SnWS$_{4}$ [P2/m, No. 10] | r2SCAN+rVV10 (remark: without LO-TO splitting) | maximum zone-center phonon frequency (no LO-TO splitting) 362 1/cm
ScZn$_{3}$InO$_{6}$ [R3m, No. 160], at a pressure of 8 GPa | r2SCAN (remark: without LO-TO splitting) | maximum zone-center phonon frequency (no LO-TO splitting) 724 1/cm
TiRu$_{2}$In [Fm-3m, No. 225] | PET-OMat-S (machine-learned potential) (remark: without LO-TO splitting) | maximum zone-center phonon frequency (no LO-TO splitting) 207 1/cm
BaB$_{2}$HfO$_{6}$ [R-3, No. 148], -1% strain applied along the [11-20] axis | MACE-MPA-0+D3(BJ) (machine-learned potential) (remark: without LO-TO splitting) | maximum zone-center phonon frequency (no LO-TO splitting) 1211 1/cm